DFT results

cubic perovskite STO, [110]–[001] shear strain: +3.38% by PET-OMAD-S+D3(BJ) (machine-learned potential) => E<sub>strained</sub> − E<sub>unstrained</sub> 4.727 meV/atom, shearing stress (τ) 3.896 GPa
trigonal ordered Sn<sub>0.0625</sub>Ge<sub>0.75</sub>Si<sub>0.1875</sub> (P3m1, #156), biaxial ε<sub>∥</sub> = -1.5%, (0001) plane by HISS => volume 22.0 Å³/atom